DFT results

InGaZnO<sub>4</sub> in the amorphous state, O atom (bonded to 1 In and 2 Ga; to 1 In, 2 Ga and 1 Zn without the defect; 2.86 Å from the defect) at interstitial H (charge +1; as a hydroxyl; nearest metals Ga at 2.3 Å, Zn at 2.6 Å, In at 2.8 Å, In at 2.9 Å and In at 3.0 Å) by HSE06 on r²SCAN geometries (remark: such values missed their lab check; a learned potential made the glass; includes a lasting rearrangement of the glass) → quadrupole coupling C_Q of ¹⁷O 4.56 MHz